First-principles data

Task: estimate the r²SCAN+rVV10 result for a CrTe16Se7O56(22-1) slab (space group Cm, #8) (spin polarization neglected).
Answer: specific surface energy 0.46 J m-2

Task: estimate the r²SCAN result for a Mn5Co6Ga(100) slab (space group Immm, #71).
Answer: specific surface energy 2.32 J m-2

Task: estimate the r²SCAN result for the (10-11) surface of Y3SnN2 (space group P63/mmc).
Answer: specific surface energy 1.29 J m-2

Q: What does r²SCAN+rVV10 give for the (210) surface of Ta3Sb (space group Pm-3n)?
A: The specific surface energy is 2.58 J m-2.

Task: estimate the r²SCAN+rVV10 result for a Pb15FeS48(001) slab (space group Cm, #8).
Answer: specific surface energy 0.30 J m-2

Task: estimate the r²SCAN result for a La2CCl(10-17) slab (space group R-3m, #166).
Answer: specific surface energy 0.69 J m-2

Q: What does r²SCAN give for a CaMo5O8(001) slab (space group P21/c, #14)?
A: The specific surface energy is 1.23 J m-2.

Q: What does r²SCAN give for an YWN2(112) slab (space group Pnma, #62)?
A: The specific surface energy is 1.84 J m-2.

Task: estimate the r²SCAN result for a LiAg26F27(100) slab (space group Fm-3m, #225).
Answer: specific surface energy 0.34 J m-2

Q: What does r²SCAN give for a HgBeSe2(102) slab (space group I-42d, #122)?
A: The specific surface energy is 0.32 J m-2.

Q: What does r²SCAN give for a Mo2NiP(011) slab (space group P21/m, #11) (spin polarization neglected)?
A: The specific surface energy is 1.72 J m-2.

Q: What does r²SCAN+rVV10 give for the (110) surface of La2Zr2O7 (space group Fd-3m)?
A: The specific surface energy is 1.54 J m-2.

Q: What does r²SCAN+rVV10 give for the (11-20) surface of TbSbTe3 (space group R3m)?
A: The specific surface energy is 0.63 J m-2.

Task: estimate the r²SCAN+rVV10 result for the (10-14) surface of β-MoB2 (space group R-3m).
Answer: specific surface energy 2.73 J m-2

Q: What does r²SCAN+rVV10 give for a K2As(01-12) slab (space group R-3m, #166)?
A: The specific surface energy is 0.39 J m-2.

Q: What does r²SCAN give for a Nb6Si5(251) slab (space group Ibam, #72)?
A: The specific surface energy is 2.21 J m-2.